Computed values

Within DFT (PBEsol), Sn-substituted perovskite BaZrO3 (4 Sn on Zr sites per 8 formula units) (one quasi-random cell, stress-free) (remark: not checked against measurements) is found to have a relative energy ΔE referenced to 0.5 perovskite BaZrO3 and 0.5 perovskite BaSnO3 of -78.5 meV per formula unit.